First-principles data

Ga1 In5 Se4 Te2 [No. 156], +1.5% strain along [11-20], no Poisson relaxation / PBE+D3(BJ) / energy relative to the unstrained cell 1.226 meV/atom / uniaxial stress, positive in tension 0.886 GPa
Bi6 Cd4 Cl1 I1 [No. 5] / DFT (r2SCAN) / mean distance from the Bi site to its 2 nearest neighbours 2.922 Å